Calculated properties

Q: What does hybrid DFT (HSE06) give for S2V (I-4m2, #119)?
A: The computed least direct gap is 0.48 eV.

Task: estimate the HSEsol result for AgAuBr2 (C2/m).
Answer: volume 27.5 Å³ per atom